DFT results

Q: What does r2SCAN give for the Mg-Ir-In compound MgIr2In [Fm-3m, no. 225]?
A: The volume is 15.7 Å^3/atom.

Task: estimate the r2SCAN+rVV10 result for the calcium magnesium selenide CaMg5Se6 [C2/m, no. 12].
Answer: hole eff. mass (directional harmonic avg.) 0.411 m_0

Q: What does PBEsol give for the tin platinum oxide SnPtO4 [I41md, no. 109]?
A: The volume is 11.5 Å^3/atom.

Task: estimate the PBEsol result for Sn3AsO4F3 [R3, no. 146] (on the lattice of Sn3PO4F3).
Answer: static dielectric constant κ 19.5